First-principles data

scandium thiophosphate (#2); DFT-HSE06; calculated least direct gap: 2.89 eV
Mg3B2C4N4 (#12); r2SCAN+rVV10; calculated least direct gap: 0.67 eV
In2Sn17 (#1); DFT-HSE06; calculated least direct gap: 1.06 eV
Sn6SiO8 (F-43m); DFT-HSE06; calculated least direct gap: 2.45 eV
YBiI6 (#162); DFT-r2SCAN; calculated least direct gap: 2.92 eV
CaPb2Br6 (#71); DFT-HSE06; calculated least direct gap: 3.99 eV
Li5VO2F4 (P31m); r2SCAN+U; calculated least direct gap: 1.45 eV
Cs2KSb (#216); DFT-HSE06; calculated least direct gap: 1.62 eV
TlCuSe (#129); r2SCAN+rVV10; calculated least direct gap: 0.94 eV
AsSeBr (#11); DFT-HSE06; calculated least direct gap: 1.68 eV
cadmium(II) bromide (#63); HSE06+D3; calculated least direct gap: 3.65 eV; density: 4.82 g/cm³; energy above competing phases: 79 meV/atom [expt.: CdBr2 (R-3m): band gap 4.47 eV; CdBr2 (hexagonal): density 5.19 g/cm³ (298 K)]
magnesium orthogermanate (#74); DFT-HSE06; calculated least direct gap: 5.10 eV; density: 4.27 g/cm³; energy above competing phases: 44 meV/atom [expt.: Mg2GeO4 (olivine, Pnma): density 4.04 g/cm³; Mg2GeO4 (spinel, Fd-3m): optical gap 5.1 eV (film, spectroscopic ellipsometry)]